Simulation summary

Crystal; Symmetry; Case; Theory; Result
alpha-quartz SiO2; P3_221; N interstitial (N_i), C1-symmetric defect with net charge 0; PBEsol at r²SCAN's lattice; bond length N-O (at the defect) 1.313 Å
monoclinic HfO2; -; substitutional Sc impurity at the Hf site paired with a substitutional N impurity at the O site (ScHf–NO), net charge +1, oxygen site of coordination number 3, defect symmetry C1; RPBE at r²SCAN's lattice; bond length N-O (at the defect) 1.406 Å
HfZrO4; Pc; N interstitial (N_i), C1-symmetry defect of charge 0 at a 3-fold coordinated oxygen site, polar orthorhombic structure with alternating (001) layers of hafnium and zirconium; r²SCAN; "bond length N-O (at the defect) 1.350 Å; net spin moment 1 μB"